Simulation summary

rhombohedral BiInS2 (No. 160); r²SCAN+rVV10 shifted to the HSE06 gap; n(0) 3.79; optical dielectric constant 14.4; n at 589 nm 4.59; static electronic birefringence 0.195; refractive-index anisotropy at 589 nm 0.417; photon energy hν at the 1 per micron onset of direct absorption 1.02 eV
trigonal Bi2Ge2Se5 (No. 164); r²SCAN shifted to the HSE06 gap with spin–orbit coupling; n(0) 5.27; optical dielectric constant 27.8; n at 589 nm 5.49; static electronic birefringence 0.389; refractive-index anisotropy at 589 nm 0.181; photon energy hν at the 1 per micron onset of direct absorption 0.58 eV
trigonal TlYVCl6 (No. 163); r²SCAN+U+rVV10 shifted to the HSE06 gap; n(0) 1.80; optical dielectric constant 3.23; n at 589 nm 1.83; static electronic birefringence 0.001; refractive-index anisotropy at 589 nm 0.001; Abbe value 30
rhombohedral Li2MgNiF6 (No. 146); r²SCAN+U shifted to the HSE06 gap; n(0) 1.44; optical dielectric constant 2.06; n at 589 nm 1.44; static electronic birefringence 0.002; refractive-index anisotropy at 589 nm 0.002; Abbe value 97
trigonal CaPbMgCl6 (No. 163); r²SCAN+rVV10 shifted to the HSE06 gap; n(0) 1.83; optical dielectric constant 3.35; n at 589 nm 1.87; static electronic birefringence 0.019; refractive-index anisotropy at 589 nm 0.020; Abbe value 29
monoclinic CsCrP2Se4S3 (No. 5); r²SCAN+rVV10 shifted to the HSE06 gap; n(0) 2.41; optical dielectric constant 5.80; n at 589 nm 2.60; static electronic birefringence 0.196; refractive-index anisotropy at 589 nm 0.283; photon energy hν at the 1 per micron onset of direct absorption 2.75 eV
triclinic C19H14FN3O3 (No. 2); r²SCAN+rVV10 shifted to the HSE06 gap; n(0) 1.81; optical dielectric constant 3.27; n at 589 nm 1.88; static electronic birefringence 0.373; refractive-index anisotropy at 589 nm 0.460; Abbe value 14
CaNb3O6 (Immm); r²SCAN shifted to the HSE06 gap; n(0) 4.08; optical dielectric constant 16.6; n at 589 nm 2.39; static electronic birefringence 1.416; refractive-index anisotropy at 589 nm 0.683; photon energy hν at the 1 per micron onset of direct absorption 0.57 eV
triclinic Li5Mn6O12 (No. 1); r²SCAN+U shifted to the HSE06 gap; n(0) 2.11; optical dielectric constant 4.45; n at 589 nm 2.19; static electronic birefringence 0.382; refractive-index anisotropy at 589 nm 0.439; Abbe value 16
orthorhombic SrPb2Se3 (No. 71); r²SCAN shifted to the HSE06 gap with spin–orbit coupling; n(0) 3.45; optical dielectric constant 11.9; n at 589 nm 4.01; static electronic birefringence 0.449; refractive-index anisotropy at 589 nm 0.266; photon energy hν at the 1 per micron onset of direct absorption 1.19 eV
monoclinic Sr2YVO6 (No. 12); r²SCAN shifted to the HSE06 gap; n(0) 2.22; optical dielectric constant 4.91; n at 589 nm 2.34; static electronic birefringence 0.017; refractive-index anisotropy at 589 nm 0.021; Abbe value 11
monoclinic Ca2Ti2SnO8 (No. 12); r²SCAN shifted to the HSE06 gap; n(0) 1.97; optical dielectric constant 3.89; n at 589 nm 2.02; static electronic birefringence 0.122; refractive-index anisotropy at 589 nm 0.138; Abbe value 29
tetragonal BaWS4 (No. 88); r²SCAN+rVV10 shifted to the HSE06 gap; n(0) 2.49; optical dielectric constant 6.22; n at 589 nm 2.82; static electronic birefringence 0.028; refractive-index anisotropy at 589 nm 0.023; photon energy hν at the 1 per micron onset of direct absorption 2.35 eV
triclinic C20H17NO2 (No. 1); r²SCAN+rVV10 shifted to the HSE06 gap; n(0) 1.89; optical dielectric constant 3.58; n at 589 nm 2.00; static electronic birefringence 0.549; refractive-index anisotropy at 589 nm 0.703; Abbe value 9.3
cubic Cs2KAlCl6 (No. 225); r²SCAN+rVV10 shifted to the HSE06 gap; n(0) 1.67; optical dielectric constant 2.79; n at 589 nm 1.69; Abbe value 51; photon energy hν at the 1 per micron onset of direct absorption 6.65 eV; calculated offset of the absorption onset above the band gap 0.43 eV
AsO2 (Pc); r²SCAN+rVV10 shifted to the HSE06 gap; n(0) 1.88; optical dielectric constant 3.54; n at 589 nm 1.92; static electronic birefringence 0.045; refractive-index anisotropy at 589 nm 0.050; Abbe value 34
trigonal RaNiIO6 (No. 149); r²SCAN shifted to the HSE06 gap; n(0) 1.99; optical dielectric constant 3.97; n at 589 nm 2.13; static electronic birefringence 0.216; refractive-index anisotropy at 589 nm 0.302; photon energy hν at the 1 per micron onset of direct absorption 2.36 eV
tetragonal Bi2ScO4Cl (No. 123); r²SCAN shifted to the HSE06 gap; n(0) 2.27; optical dielectric constant 5.15; n at 589 nm 2.36; static electronic birefringence 0.050; refractive-index anisotropy at 589 nm 0.038; Abbe value 19
CaAl2B28 (P1); r²SCAN shifted to the HSE06 gap; n(0) 2.96; optical dielectric constant 8.77; n at 589 nm 3.19; static electronic birefringence 0.045; refractive-index anisotropy at 589 nm 0.124; photon energy hν at the 1 per micron onset of direct absorption 1.88 eV
monoclinic BiCrO4F (No. 12); r²SCAN shifted to the HSE06 gap; n(0) 2.14; optical dielectric constant 4.59; n at 589 nm 2.25; static electronic birefringence 0.055; refractive-index anisotropy at 589 nm 0.067; Abbe value 13
orthorhombic PbSbO2At (No. 63); r²SCAN shifted to the HSE06 gap; n(0) 2.59; optical dielectric constant 6.72; n at 589 nm 2.81; static electronic birefringence 0.163; refractive-index anisotropy at 589 nm 0.217; photon energy hν at the 1 per micron onset of direct absorption 2.71 eV
monoclinic EuP5O14 (No. 14); r²SCAN shifted to the HSE06 gap; n(0) 1.58; optical dielectric constant 2.51; n at 589 nm 1.60; static electronic birefringence 0.018; refractive-index anisotropy at 589 nm 0.020; Abbe value 46
orthorhombic KPb2LaCl8 (No. 47); r²SCAN+rVV10 shifted to the HSE06 gap; n(0) 1.94; optical dielectric constant 3.76; n at 589 nm 1.99; static electronic birefringence 0.014; refractive-index anisotropy at 589 nm 0.016; Abbe value 25
SrTiV2O8 (C2/c); r²SCAN shifted to the HSE06 gap; n(0) 2.06; optical dielectric constant 4.26; n at 589 nm 2.14; static electronic birefringence 0.036; refractive-index anisotropy at 589 nm 0.037; Abbe value 19
monoclinic Na2Ag2HfSe4 (No. 12); r²SCAN shifted to the HSE06 gap; n(0) 2.74; optical dielectric constant 7.51; n at 589 nm 3.14; static electronic birefringence 0.374; refractive-index anisotropy at 589 nm 0.739; photon energy hν at the 1 per micron onset of direct absorption 1.26 eV
CsAlCr2O8 (C2/m); r²SCAN shifted to the HSE06 gap; n(0) 1.95; optical dielectric constant 3.79; n at 589 nm 2.03; static electronic birefringence 0.040; refractive-index anisotropy at 589 nm 0.041; Abbe value 15
cubic NaNiH3 (No. 221); r²SCAN shifted to the HSE06 gap; n(0) 2.95; optical dielectric constant 8.69; n at 589 nm 3.46; photon energy hν at the 1 per micron onset of direct absorption 3.17 eV; calculated offset of the absorption onset above the band gap 1.00 eV; photon energy hν at the 10 per micron onset of direct absorption 3.17 eV
orthorhombic FeCrO2F2 (No. 25); r²SCAN+U+rVV10 shifted to the HSE06 gap; n(0) 1.94; optical dielectric constant 3.77; n at 589 nm 2.00; static electronic birefringence 0.228; refractive-index anisotropy at 589 nm 0.266; Abbe value 22
monoclinic Ba2ScCl7 (No. 4); r²SCAN+rVV10 shifted to the HSE06 gap; n(0) 1.79; optical dielectric constant 3.22; n at 589 nm 1.82; static electronic birefringence 0.023; refractive-index anisotropy at 589 nm 0.025; Abbe value 38
cubic Rb4Mg3VF12 (No. 229); r²SCAN+U shifted to the HSE06 gap; n(0) 1.48; optical dielectric constant 2.19; n at 589 nm 1.49; Abbe value 100; photon energy hν at the 1 per micron onset of direct absorption 7.44 eV; calculated offset of the absorption onset above the band gap 2.92 eV
triclinic KNpH2Br8 (No. 2); r²SCAN+rVV10 shifted to the HSE06 gap; n(0) 1.92; optical dielectric constant 3.70; n at 589 nm 2.11; static electronic birefringence 0.082; refractive-index anisotropy at 589 nm 0.112; photon energy hν at the 1 per micron onset of direct absorption 2.30 eV
CaV(BO3)2 (P-1); r²SCAN+U shifted to the HSE06 gap; n(0) 1.93; optical dielectric constant 3.72; n at 589 nm 1.99; static electronic birefringence 0.204; refractive-index anisotropy at 589 nm 0.235; photon energy hν at the 1 per micron onset of direct absorption 2.93 eV